| Crystal | Space group | Case | Method | Remark | Result |
|---|---|---|---|---|---|
| VSiO3 | C2/c | - | DFT (r2SCAN) | - | site magnetic moment (max.) 2.21 Bohr magnetons; saturation magnetic polarisation Js 0.00 T; lowest energy among non-FM spin configurations, referenced to FM -195 meV per magnetic atom |
| CaSi7P10 | P1 | - | DD-r²SCANH | - | Eg^dir − Eg (DD-r2SCANH) 0.12 eV |
| (0001)-oriented SnInSe surface | R-3m | - | r²SCAN+rVV10 | - | WF 4.82 eV |
| BeAg2SiS4 | I-4 | - | DFT (r2SCAN) | - | heat of formation -0.67 eV per atom |
| ordered GdI0.5Cl2.5 | Pm | - | DFT (r2SCAN) | the magnetic order is undecided | site magnetic moment (max.) 6.98 Bohr magnetons; saturation magnetic polarisation Js 0.70 T; lowest energy among non-FM spin configurations, referenced to FM 0.0 meV per magnetic atom |
| RhAsSe | P213 | - | DD-r²SCANH with spin-orbit coupling | - | Eg^dir − Eg (DD-r2SCANH) 0.44 eV |
| (110)-oriented K6Zn4O8 surface | P-1 | slab: large | the study of adsorption in HSE06 (starting from r²SCAN's structures) | - | DFT-HSE06 adsorption energy of atomic hydrogen -1.67 eV |
| (10-10)-oriented Nb5S8 surface | P63/mmc | - | DFT (r2SCAN) | - | WF 4.02 eV |
| K3SiTe3 | C2/m | - | DFT (r2SCAN) | - | net spin moment 0.00 μB per atom |
| (0001)-oriented Re2Hf surface | P63/mmc | - | DFT (r2SCAN) | - | γ_surf 3.19 J/m2 |
| (010)-oriented Mo4W4V3 surface | C2/m | - | DFT (r2SCAN) | - | γ_surf 3.24 J/m2 |
| Sc5SbTe4 | R-3m | - | r²SCAN+rVV10 | - | heat of formation -1.32 eV per atom |